According to MACE-MPA-0 (machine-learned potential), the (10-10) surface of Ba2TiNbS6 (space group P-3m1) (5.8 Å film) has a γ$_{surf}$ of 0.28 J/m2.
According to rev-vdW-DF2, titanium incorporated on the indium sublattice in wurtzite InN (1 out of 18) (remark: doubtful: it includes the strain energy of another functional's geometry) has a ΔE$_{sub}$ of -3.15 eV.
At the DFT-PBEsol level, the neutral zinc vacancy (site 1 of 3) in TeZn (space group #186) (calculated in a cell of 36 atoms) shows a mean outward NN displacement Δr around the defect of -0.201 angstrom and a largest displacement of a host atom of 0.223 angstrom.
At the vdW-DF-cx level, Co4Si3Ge (space group R3) shows a formation energy per atom of -0.54 eV per atom.
According to DFT-PBEsol, CuNaO (space group #139) has a formation energy per atom of -0.98 eV per atom.
According to DFT (r2SCAN), As$_3$In$_4$Sb (space group #8) has a formation energy per atom of -0.34 eV per atom.
At the PBE0@PBE level, C$_2$SiZr (space group #8) shows a theoretical electronic band gap of 1.67 eV.
At the DFT-PBE level, an AlGaInP$_3$(11$\bar{2}$0) slab (space group #156) (6.0 Å slab) shows a γ$_{surf}$ of 0.73 J/m2.
At the hybrid DFT (HSE06) level, a neutral native indium interstitial in GaIn$_3$S$_6$ (space group #146) (calculated in a cell of 30 atoms) (remark: doubtful) shows a total spin magnetic moment of the cell of 0.000 μ_B and a maximum site-projected spin moment of 0.000 μ_B.
According to MACE-MPA-0 (machine-learned potential), Sc2In2AlN5 (space group C2/m) has an average volume per atom of 11.6 Å³ per atom.
According to PBE0@PBE, a two-dimensional (2D) nanosheet of GaInS$_2$ (space group #164) (number of layers: 4) has an EA of 3.85 eV.
At the DFT-PBEsol level, a ClFOPb$_2$(110) slab (space group #67) (8.0 Å slab) shows a theoretical smallest valence-to-conduction band gap at the same k-point of 2.513 eV.